{"compound": "Li2AgSn", "space_group": "F-43m", "system": "at 10 GPa", "method": "GGA-PBEsol", "DOS within ~0.2 eV of E_F [states/eV per atom]": 0.228, "average band velocity magnitude at E_F [10⁵ m/s]": 11.04, "direction-averaged Drude plasma frequency [eV]": 7.087, "orientation-averaged ρλ product [10⁻¹⁶ Ω m²]": 11.06}
{"compound": "WZrS4", "system": "freestanding sheet, uniaxial strain of -1% in the sheet plane, transverse to the shortest primitive vector", "method": "GGA-PBE", "DOS within ~0.2 eV of E_F [states/eV per atom]": 0.597, "strain energy [meV atom⁻¹]": 1.054, "σ_2D (uniaxial, tensile positive) [N/m]": -0.906}